Simulation summary

Formula, Space group, Case, Functional, Remark, Result
Ca₂Sb₂Sr, P3̄m1, -, DFT (LDA), -, incompressibility 35 GPa
In4As3Sb, Pmm2, -, rVV10, -, volume per atom 31.8 Å3/atom
ClCs₃F₂, P3̄m1, -, DFT (r2SCAN), without LO-TO splitting, top zone-centre optical mode 206 cm^-1
Cu₂GaInO₄, Pnnm, -, DFT (PBEsol), doubtful, static k value 10.0
CdSrMgMoO6, F-43m, -, r2SCANh, -, calculated minimum direct energy gap 1.746 eV
CGe₃Si₄, Amm2, under 9 GPa, DFT (r2SCAN), -, distance from Si to its farthest first-shell neighbor 2.304 Å; dilatation ΔV/V -7.667 %
CdSe₃TeZn₃, P3m1, uniaxial strain ε = +0.75% along [112̄0], SevenNet-0 (machine-learned potential), without LO-TO splitting, top zone-centre optical mode 203 cm^-1
ZrNb2CN2, I4mm, -, DFT (r2SCAN), -, E_form -1.26 eV per atom